Calculations on a Se-on-O substitution in baddeleyite-type hafnium(IV) oxide (on the O site with 4 Hf neighbours at a mean 2.20 Å, net spin 0 μB at charge +4 and 1 μB at charge +3, in a metastable form at charge +3) with DFT-HSE06 (remark: it has rearranged away from the named sites; one charge is never the lowest (negative U); the host also self-traps holes; such energies were too low in their lab check) yield a vertical emission energy if radiative (hole capture at charge +3) of 0.47 eV and a vertical photoionization energy (hole release from charge +4) of 4.61 eV.